Task: estimate the HSE06 result for P vacancy in Sr3Ga2P4 (space group C2/c) (site 8f at 0.16 0.08 0.58) (remark: further charges may be stable).
Answer: E(0/-) - E_VBM 1.04 eV and E_CBM - E(0/-) 0.74 eV

Task: estimate the r2SCAN result for a disordered solid solution of Mo0.733Mn0.267B (space group Cmcm, No. 63).
Answer: ΔE_f -0.47 eV atom⁻¹